First-principles data

At the PBEsol level, cubic ordered ZnTe0.25Se0.75 [P-43m] shows a ΔEf of -0.58 eV atom⁻¹.
According to PBE, InGaNAs [P3m1] has a ΔEf of 0.22 eV atom⁻¹.
At the PET-OMat-S (machine-learned potential) level, Li4MgBi3 [I4/mmm] shows a ΔEf of -0.33 eV atom⁻¹.
At the MACE-MPA-0 (machine-learned potential) level, monoclinic NiCu4 [C2/m] shows a ΔEf of 0.00 eV atom⁻¹.
At the PET-OMat-S (machine-learned potential) level, TaNbAsP [Cm] shows a ΔEf of -0.76 eV atom⁻¹.
At the PBE level, orthorhombic Y2Sc3AlN6 [Pmmm] shows a ΔEf of -1.56 eV atom⁻¹.
According to SevenNet-0 (machine-learned potential), rhombohedral GaAlO3 [R3c] has a ΔEf of -2.45 eV atom⁻¹.
According to PBE, orthorhombic ZrGe2 [Cmcm] (remark: doubtful: it includes the strain energy of another functional's geometry) has a ΔEf of -0.60 eV atom⁻¹.
At the PBEsol level, orthorhombic Ta4C3N [Fmm2] shows a ΔEf of -0.54 eV atom⁻¹.
At the MACE-MPA-0+D3(BJ) (machine-learned potential) level, rhombohedral Li2TaNbO6 [R3] shows a ΔEf of -2.81 eV atom⁻¹.
At the r²SCAN level, an isolated sheet of 1T-HfS2 (number of layers: 1) (remark: doubtful: it includes the strain energy of another functional's geometry) shows a ΔEf of -1.82 eV atom⁻¹.
According to PBEsol, tetragonal ordered Sn0.5Si0.5O2 [I41md] has a ΔEf of -2.17 eV atom⁻¹.
According to PBEsol, trigonal GaAlPSb [P3m1] has a ΔEf of -0.17 eV atom⁻¹.
According to SevenNet-0+D3(BJ) (machine-learned potential), LaSi2TaO8 [I-4m2] has a ΔEf of -2.93 eV atom⁻¹.
At the LDA level, trigonal Mg3SSe2 [P-3m1] (remark: doubtful: it includes the strain energy of another functional's geometry) shows a ΔEf of -1.31 eV atom⁻¹.
As measured, SnS (Pnma) has a formation enthalpy of -100 kJ/mol (298 K). According to MACE-MPA-0 (machine-learned potential), herzenbergite (SnS) has a ΔEf of -0.46 eV atom⁻¹.